DFT results

Calculations on B<sub>2</sub>NP [Cm, no. 8] (+1.5% biaxial strain in the (001) plane) with PBE (remark: doubtful) yield a mean electron effective mass of 0.47 m_e.

With rev-vdW-DF2, we obtain for PbSiCSn [P3m1] (at 1.5 GPa) a volume of 20.9 Å³/atom.

Calculations on RuNi<sub>2</sub>Cu [R3m, no. 160] with PBEsol yield a density of states within about 0.2 eV of the Fermi level of 1.313 states/eV per atom, a mean Fermi velocity of 2.501 10⁵ m/s, a spin polarisation near the Fermi level of -12.66 %, a largest spin moment on one atom of 0.268 μB, a Drude plasma energy (mean over directions) of 5.391 eV and a Drude plasma energy (in the basal plane) of 6.095 eV.

Calculations on PZO [Amm2, no. 38] (-1.5% uniaxial strain along [010]) with PET-OMat-S (machine-learned potential) (remark: without LO-TO splitting) yield a highest zone-center phonon frequency of 547 cm-1.